Simulation summary

HfTaSeTe3 (space group Pm) ((001)-plane biaxial strain: +2%) was studied in r²SCAN+rVV10, where its longest Se–neighbour distance in the first coordination sphere equals 2.659 Å and its strain along the (001) plane normal equals -1.270 %. AuAgCl6 (space group P312) (+2.25% biaxial strain in (0001), no Poisson relaxation) was studied in PBEsol+D3, where its computed electronic band gap equals 0.42 eV. Within HSE, AuSi4Sb2 (space group C2/m) is found to have an E_form of 0.31 eV atom⁻¹. C14H22CuN4 (space group P-1) was studied in PBEsol+SOC, where its magnetic moment equals 0.02 Bohr magnetons per atom.